DFT results

formula, symmetry, case, method, remark, top zone-centre optical mode [cm^-1]
SrLi2SiTe4, "I-42m, no. 121", +2.4% biaxial (001) strain at constant perpendicular cell length, r2SCAN, without LO-TO splitting, 346
Ba2P, "Pnnm, no. 58", -, PBEsol, without LO-TO splitting, 191
CaCoS2O8, "C2/m, no. 12", -, PET-OMat-S (machine-learned potential), without LO-TO splitting, 1164
CaCdLaAg, "P4mm, no. 99", -, HSE06, without LO-TO splitting, 156
La4Ag3Zn, "P4/mmm, no. 123", external pressure of 8 GPa, r2SCAN, without LO-TO splitting, 143
CuSiO3, "Pmma, no. 51", -0.5% biaxial strain parallel to (001), SevenNet-0+D3(BJ) (machine-learned potential), not the ground state; without LO-TO splitting, 910
NiVF6, R-3, on the lattice of NiWF6, r2SCAN, "doubtful: the run may have ended in a false, metastable or unconverged electronic or spin state; without LO-TO splitting", 626
GaAlNSb, Cc, -, PBEsol, without LO-TO splitting, 641
Mo2IrRh, P4/mmm, +1.6% biaxial strain in the (001) plane, r2SCAN, without LO-TO splitting, 188
K2CdSiS4, "C2, no. 5", -, PBEsol, doubtful: it relaxed to a cell whose proportions differ from the given one's by over 8%; without LO-TO splitting, 503
C49 HfGe2, -, -3% biaxial strain parallel to (010), PBEsol, without LO-TO splitting, 269
L12 Fe3Pt, Pm-3m, -, HSE06, without LO-TO splitting, 254